DFT results

[r2SCAN+rVV10] dangling bond on oxygen bridging two aluminum atoms, with hydrogen introduced, near the interface of an amorphous Al2O3 film on a single layer of MoS2, 2.1 Å into the amorphous Al2O3 from interface 2 (remark: one site in one model; a lower structure may be missing; not checked against measurements): binding energy (positive if bound) relative to a free H atom (Fermi level at the VBM of monolayer MoS2) = 5.31 eV, binding energy (positive if bound) relative to a free H atom (Fermi level at mid-gap of monolayer MoS2) = 4.44 eV, binding energy (positive if bound) relative to a free H atom (Fermi level at the CBM of monolayer MoS2) = 3.58 eV
[HSE06 ΔSCF] Si3N4 on polar GaN surfaces, N atom (bonded to 3 Si at 1.69 to 2.14 Å; 2.7 Å from the defect's centre; 3.4 Å into the amorphous Si3N4 from the interface at the Ga face (0001) of GaN) at an N vacancy (charge -1; 3.7 Å into the amorphous Si3N4 from the interface at the Ga face (0001) of GaN) in a stack (remark: atoms' shifts narrowly missed their lab check; one small model of the interface; includes a wider rearrangement of the stack; atoms move off their sites; includes this model's interface dipole; not converged with the cell's size): N 1s core-level shift relative to the mean binding energy inside defect-free GaN = -1.36 eV
[r2SCAN+rVV10] free-standing SnO2(001) thin film (rutile, P42/mnm, 3 cation layers), bare (remark: not checked against measurements; the k-mesh can miss a band edge): E_vac − E_CBM(bulk) averaged over both faces = 5.14 eV
[B3LYP-D4/C-PCM with no outer waters] [Au(NH3)(OH)(H2O)2]²⁺ complex in water, square planar, singlet: length of the Au–ammine bond = 2.011 Å, bond length R(Au–OH) = 1.945 Å, shortest gold–water bond length = 2.060 Å, d_max(Au–OH2) = 2.077 Å
[DFT (r2SCAN)] a-In2O3, In atom (bonded to 6 O; to 5 O without the defect; 2.71 Å from the defect) at interstitial H (charge -1; as a hydroxyl; nearest metals In at 2.7 Å, In at 2.9 Å, In at 2.9 Å, In at 3.0 Å and In at 3.2 Å) (remark: not checked against measurements; a learned potential made the glass; the structure isn't a minimum in HSE06; it may ionize in a larger cell; metals trap two of the electrons, and in HSE06 such forms are almost never as stable as charge +1; includes a lasting rearrangement of the glass; without the cell's charged background, about 0.2 eV higher per unit of positive charge; with the core hole its sign may differ): initial-state indium 1s core-electron binding energy minus its mean value in the film without defects = -0.07 eV, initial-state ΔBE(In 1s) vs. the same atom without the defect = -0.17 eV
[ωB97M-V/C-PCM//B3LYP-D4] the aqueous cleavage of the Si-O bond of Si(CH3)3-OH (a cluster model of a low-k organosilicate) by F⁻, 3 further explicit waters, etchant at 1 mol/L, associative path (remark: this method missed its lab check; the change with temperature is unreliable): per-bond log10 TST rate (rate in s⁻¹) for 1 M etchant at T = 80 °C = -2.8
[rev-vdW-DF2//r2SCAN+rVV10] clean Si(001)-(2×1) under −3.0% biaxial strain, reaction Ge2H6(g) → GeH3* + GeH3* (dissociative adsorption; the two halves go to facing atoms of two dimer rows) at whichever two nearby dimer atoms give the lowest path (bare Si and bare Si), 2.22 nm² cell (remark: r2SCAN+rVV10 missed its lab check on barriers; a state with two lone dangling bonds may have a lower, spin-polarized form): activation barrier from the adsorbed state = 0.67 eV, ETS relative to separated reactants = 0.00 eV, reverse barrier = 1.61 eV, max(Ej − Ei) over all states i and later states j of the reaction path = 0.67 eV
[PBE0-D3(BJ)//ωB97X-D3(BJ)] gas-phase dissociative ionization e⁻ + GeH2(PMe3) → GeH(PMe3) + H⁺ + 2 e⁻ (remark: not checked against measurements): thermochemical threshold Eth(0 K) = 16.47 eV
[r2SCAN+rVV10] porous OSG low-k dielectric (SiCOH) with Si:CH3 = 3:2 (represented by Si27C18O45H54), reaction Si-CH3 + NH3 → Si-NH2 + CH4 of one molecule with one Si-CH3 bond, at one 1.84 Å bond picked as typical, with the attacked Si bonded to 3 O and 1 C, and the leaving C to 3 H and 1 Si at angles of 109°, 111° and 112° to the bond, at the transition state (remark: the glass is a bond-switching model): net atomic charge on the attacked Si (Bader) = 3.18 e, atoms-in-molecules (AIM) net charge of the leaving carbon = -0.51 e, partial charge (Bader) on the molecule's N = -1.48 e, Bader charge q(H) of the transferred atom = 0.48 e
[ωB97M(2)//PBE0-D3(BJ)] gas-phase reaction CoCp2 + H2O → CoCp(OH) + CpH (remark: not checked against measurements; the saddle lies below the separated products; far from the other functionals; a ground state's spin is unsure; the products need a change of spin; the barrier from the reactants' complex may be much higher): one-step activation enthalpy at 298 K relative to the separated reactants = 164.8 kJ mol⁻¹
[B2GP-PLYP-D3(BJ)//ωB97X-D3(BJ)] gas-phase ion-pair formation e⁻ + SiH3(OtBu) → SiH3⁻ + OtBu⁺ (rearranged) + e⁻ (remark: not checked against measurements): thermochemical threshold Eth(0 K) = 9.33 eV
[harmonic transition-state theory on r2SCAN+rVV10//rev-vdW-DF2] the reaction Al(acac)I* → AlI* + acac* on Al/Rh-terminated RhAl(110), acac: acetylacetonate (remark: the same calculation in rev-vdW-DF2 missed its lab check on barriers): log10 of the reverse rate constant in s⁻¹ at 300 °C, per site at unit coverages = 7.6
[DFT (PBEsol)] AlN:Mg,Ta (16.7 and 8.33 cat%, respectively), layered hexagonal structure with the layers fixed flat, clamped to the wurtzite phase's (0001) plane at +1% biaxial strain, one quasi-random Al36Mg8Ta4N48 cell (remark: not checked against measurements): ΔE relative to the wurtzite film = 214.4 meV per formula unit
[DFT (PBEsol)] wurtzite GaN:Ge with 12.5% cation-site substitution and 4.17% of cation sites vacant for charge compensation, stress-free, one quasi-random Ga40Ge6N48 cell (remark: the same calculation in HSE06 missed its lab check): calculated E_gap (counting any defect levels) = 0.80 eV
[ωB97M-V/SMD//B3LYP-D4] Ge–Ge bond scission by OH⁻ in water for the germanium model cluster GeH(OH)2–GeH3, 3 further explicit waters, etchant at 1 mol/L, associative path (remark: this method missed its lab check): Gibbs energy change ΔG for forming the prereaction complex from the separated reactants at 25 °C = 19.3 kJ mol⁻¹, relative Gibbs energy of TS1 (Ge-O formation, 25 °C, separated reactants taken as zero) = 36.7 kJ mol⁻¹, G_rel of the 1st intermediate (adduct, T = 25 °C, referenced to separated reactants) = 26.7 kJ mol⁻¹, ΔG(TS2, Ge–Ge cleavage) vs. separated reactants at 25 °C = 63.6 kJ mol⁻¹, ΔG(IM2) relative to isolated reactants (bond cleaved, new group on central atom, T = 25 °C) = 48.1 kJ mol⁻¹, Gibbs free energy change at 25 °C from the isolated reactants to the third transition state (transfer of hydrogen) = 74.9 kJ mol⁻¹
[r2SCAN+rVV10] m-Hf0.5Zr0.5O2 (010) slab in vacuum (P21/c, 6 cation layers), Hf and Zr in alternate planes, with 1 HCl taken up on each face per 27 Å² cell (remark: not checked against measurements): surface stress component parallel to the 5.11 Å lattice vector (positive = tensile) = -0.67 N/m, surface stress σs perpendicular to the 5.11 Å cell vector (negative if compressive) = 0.54 N/m, magnitude of the surface stress fxy (x along the 5.11 Å cell edge) = 2.15 N/m
[LC-ωPBE-D3(BJ)/SMD//B3LYP-D4 with no outer waters] the aqueous conversion of [Ni(C6H5O7)(OH)(H2O)2]²⁻ (octahedral, triplet, ligand bound by 1 alcohol OH and 2 carboxyl O, protonated at coordinated alcohol O) to [Ni(C6H5O7)(OH)(H2O)3]²⁻ (octahedral, triplet, ligand bound by 1 alcohol OH and 1 carboxyl O, protonated at coordinated alcohol O), balanced by liquid water; ligand, in any protonation state: citrate (remark: not checked against measurements): standard-state Gibbs free energy change (25 °C) = 37.8 kJ mol⁻¹
[vdW-DF2] CoCp2 adsorbed on bare W(110), coverage 0.88 per nm², intact (remark: partly dissociated, with a bond stretched by over 18%): closest bonding distance of adsorbate Co to surface W = 2.43 Å
[ωB97X-D3(BJ)] gaseous GeHCl⁺, doublet, cation of: chlorogermylene: Ge partial atomic charge (Hirshfeld) = 0.80 e, H partial atomic charge (Hirshfeld) = 0.08 e, Cl partial atomic charge (Hirshfeld) = 0.11 e, Ge Hirshfeld spin population = 0.64, H Hirshfeld spin population = 0.20, Cl Hirshfeld spin population = 0.16
[B2GP-PLYP-D3(BJ)//ωB97X-D3(BJ)] the gas-phase dissociative electron attachment e⁻ + FeF → Fe⁻ + F (remark: not checked against measurements; a ground state's spin is unsure): thermochemical threshold Eth(0 K) = 4.53 eV
[DFT (LDA)] (B, Y)-codoped w-AlN with B on 4.17% and Y on 4.17% of cation sites, stress-free, one quasi-random Al44B2Y2N48 cell, single domain (remark: not checked against measurements): C11 = 373 GPa, C12 = 145 GPa, C13 = 121 GPa, C33 = 353 GPa, C44 = 108 GPa
[rev-vdW-DF2] CH adsorbed on Si-terminated TaSi2(10-12): shortest interfacial C–Si bond, adsorbate C to surface Si = 1.83 Å, shortest interfacial C–Ta bond, adsorbate C to surface Ta = 2.27 Å, carbon–hydrogen bond length in the adsorbate = 1.10 Å
[r2SCAN+rVV10] α-cristobalite SiO2(101) terminated by 4.9 non-geminal single silanol groups per nm², reaction O-AlMe(OiPr)* + O3 → O-AlMe(OCMe2-OOOH)* (oxidant's insertion; following O-H* + AlMe2(OiPr) → O-AlMe(OiPr)* + CH4; the grafted Al is bonded to one O and one OH of the surface), 1.63 nm² cell: change in zero-point energy on adsorption, before reaction = 0.03 eV
[transition-state theory on r2SCAN+rVV10] H-covered (0001) surface of InN, reaction GaH(g) + H* → GaH2* (insertion in a surface bond) at a surface In atom, H on three top atoms in four, 1.30 nm² cell (remark: not checked against measurements): log10 k_ads→TS (k in s⁻¹) at 400 °C = 5.5, log10 k_ads→TS (k in s⁻¹) at 550 °C = 6.8, log10 k_ads→TS (k in s⁻¹) at 700 °C = 7.7
[LAK on r2SCAN geometries] amorphous mixed oxide of indium, gallium and zinc in the atomic proportions 2:3:1, Zn atom (bonded to 4 O; 3.44 Å from the defect) at an O vacancy (charge +2; the missing O was bonded to 1 In and 2 Ga; nearest metals In at 2.2 Å, Ga at 2.2 Å, Ga at 2.3 Å, In at 3.4 Å and Zn at 3.4 Å) (remark: such values missed their lab check; a learned potential made the glass): nuclear quadrupole coupling constant C_Q of ⁶⁷Zn = 14.2 MHz
[r2SCAN on r2SCAN+rVV10 geometries] amorphous InGaZnO4 surface at a coverage of 6.9 OH per nm², F atom (bonded to Ga of the surface; accepting an H bond from O) of reacted HF (split into F (on Ga) and H (on O)), coverage 0.86 per nm² (remark: one small patch, and a learned potential made the glass; the surface is metastable, as it has a lower form; other products may be lower): initial-state Bader charge of F (no core hole) = -0.76 e, q_Bader(F) with the core hole (hole charge included) = 0.01 e, adsorbate's uptake of Bader electrons in response to core ionisation (overstates the charge transfer) = 0.22
[PBE0-D3(BJ)//ωB97X-D3(BJ)] gas-phase dissociative ionization e⁻ + ZnEt(nPr) → ZnEt⁺ + nPr + 2 e⁻ (remark: not checked against measurements): thermochemical threshold Eth(0 K) = 9.69 eV
[HSE06 ΔSCF on r2SCAN+rVV10 geometries] hydroxylated α-Al2O3(0001) surface with 15.3 bridging OH groups per nm², C atom (in C9H17N2Zr; bonded to H, 2 C and Zr; one of 5 alike) of the adsorbed product of the step O-H* + ZrCp(NMe2)3 → O-Zr(C5H5)(NMe2)2* + HNMe2, coverage 0.73 per nm² (remark: its lab check passed, but had no case like this; the product may have lower forms): binding energy Eb of the carbon 1s level with respect to the vacuum level of the surface without adsorbates (calibrated to one measured line) = 288.34 eV
[RPBE] diffusion of the Co vacancy along the coincidence interface of B20 CoSi(001) with N-terminated TiN(111), matched at 6:15 surface cells, rotated by 0°, TiN strained by 1.5% and -2.4% (remark: the same calculation in r2SCAN missed its lab check; an idealized interface; not relaxed in its magnetic state; the saddle's electronic state is unsure; the interface was relaxed in a higher electronic state): lowest activation energy for migration along the boundary minus that in the bulk = -1.24 eV, migration barrier in the easiest direction minus the bulk's, plus the segregation energy = -1.99 eV
[rev-vdW-DF2] elementary step *AlH(acac) → *AlH + *acac on the Al/Co termination of CoAl(110), acac: acetylacetonate (remark: this method missed its lab check; a much lower path may exist; an earlier saddle may be higher): forward barrier Ea,fwd, referenced to the adsorbed reactant = 1.99 eV
[transition-state theory on r2SCAN+rVV10] single aluminum adatom at a close-packed step of Mo(110) (remark: this method missed its lab check on barriers; the slab's magnetism may be an artefact): rate constant k(25 °C) per path for hops along the step's lower edge = 14000 s⁻¹, rate constant k(100 °C) per path for hops along the step's lower edge = 730000 s⁻¹, rate constant k(250 °C) per path for hops along the step's lower edge = 6.4e+07 s⁻¹, rate constant k(400 °C) per path for hops along the step's lower edge = 7.8e+08 s⁻¹
[r2SCAN + Boltzmann transport with a constant relaxation time] NbSe3 (P21/m, No. 11), r2SCAN structure, axes b < a < c (remark: this method missed its lab check on Hall coefficients for a constant mean free path; without dispersion, so weakly bound layers or chains may lie too far apart; so anisotropic that a polycrystal's value can lie far from the mean; numerically unsure, as it hardly conducts in one direction): directional mean of the ordinary Hall coefficient for ωcτ ≪ 1 at 295 K (RH < 0 for electrons) = -29.5 ×10⁻¹⁰ m³/C